Calculated properties

formula & space group & system & method & formation energy [eV per atom] \\
\hline
CsPbO(CO3) & Cm & - & r2SCAN+rVV10 & -1.54 \\
Mn₁₁Li₂₃SbO₃₆ & No. 5 & - & r2SCAN+U & -2.17 \\
TiLiO₂ & No. 88 & - & r2SCAN+U & -2.84 \\
ThBaF₆ & No. 187 & - & HSE06 & -4.14 \\
Pt₂RbGe₂ & No. 139 & - & r2SCAN & -0.48 \\
AlSiCN & No. 156 & - & r2SCAN & -0.94 \\
BiAuCaBa & No. 216 & non-spin-polarized & r2SCAN+rVV10 & -0.92 \\
LuLiOF₂ & No. 62 & - & r2SCAN & -3.71 \\